Computed values

Formula  Case  Method  Remark  Interaction energy (0.15 Å apart) [eV]  Interaction energy (0.2 Å apart) [eV]  Interaction energy (0.25 Å apart) [eV]  Interaction energy (0.3 Å apart) [eV]  Interaction energy (0.35 Å apart) [eV]  Interaction energy (0.4 Å apart) [eV]
isolated neutral Ne–Ge atom pair  lowest state found, E(AB) − E(A) − E(B)  scalar-relativistic LDA  not checked against measurements  10666.6  6124.5  3920.0  2577.2  1741.5  1214.1